Crystal, Space group, System, Method, Remark, Result
Ba2AlGa3O8, P3, -, DFT-PBEsol, -, mean electronic relative permittivity 3.370; long-wavelength refractive index (mean over directions) 1.836; birefringence (extraordinary less ordinary index) -0.013
SrMgZnF6, "P312, #149", -, SevenNet-0 (machine-learned potential), -, shear modulus (Hill average) 27.03 GPa; Young's modulus (Hill average) 71.64 GPa; highest zone-centre vibration of the computed cell 425.9 cm⁻¹; energy of mixing from SrZn2F6 and SrMg2F6 in the P-31m structure -2.345 meV/atom; Poisson's ratio (Hill average) 0.325; longitudinal speed of sound in a polycrystal 5.299 km/s
MgHgZn4Te6, Cm, "neutral Cu interstitial, 36-atom cell, from the pure elements", DFT (r2SCAN), doubtful, formation energy 1.8 eV
(100) ordered In0.5Al0.5Se surface, "C2/c, #15", 12.0 Å film, DFT (r2SCAN), -, calculated smallest direct gap 0.466 eV
RuPtAl2, P4/mmm, "Ni substituting for Pt, 1 in 8", hybrid DFT (HSE06), -, substitution energy 1.0 eV
BeZnCuGaS4, "I-4, #82", -, TASK, doubtful, mean electron effective mass 0.96 electron masses
cadmium iodide, "P-3m1, #164", "freestanding sheet, 1 layer", HSE06+D3, -, ionization potential 7.0 eV
YIrZn, "P31m, #157", "point defect Cu_Zn, 1 in 9", r2SCAN+SOC, -, density of states within about 0.4 eV of the Fermi level 0.434 states/eV per atom
Ge7Si4C, "Cm, #8", "neutral point defect V_Ge (site 2 of 7), 36-atom cell", DFT-PBEsol, -, density of states within about 0.4 eV of the Fermi level 0.152 states/eV per atom
MgZnMo2N4, P-3m1, "O substituting for N (next to 3 Mg and 3 Mo), 1 in 16", r2SCAN+rVV10, -, substitution energy -1.1 eV
scandium(III) sulfide, "Fddd, #70", "point defect Ni_Sc (site 2 of 2), 1 in 16", r2SCAN+rVV10, -, net spin moment of the cell 1 μB; largest spin moment on one atom 0.930 μB
MgZn2O3, "Amm2, #38", "neutral point defect V_Mg (site 2 of 2), 24-atom cell", r2SCAN+rVV10, -, mean outward shift of the defect site's first shell of neighbours 0.146 Å; largest shift of a host atom 0.349 Å
MoNiGe, "Pnma, #62", -, PET-OMat-S (machine-learned potential), -, volume 14 Å³ per atom
Fe9Co2Pt, P4/mmm, "neutral Co vacancy, 24-atom cell, from the pure elements", PET-OMat-S (machine-learned potential), -, formation energy 2.0 eV
(110) AuSnBi surface, "F-43m, #216", 7.2 Å film, DFT (r2SCAN), "doubtful: the k-mesh, or the interpolation on it, may be too coarse", work function 4.2 eV
TaNb2Mo3, P4/mmm, "(110) surface, 9.0 Å film", DFT (r2SCAN), -, density of states within about 0.2 eV of the Fermi level 0.851 states/eV per atom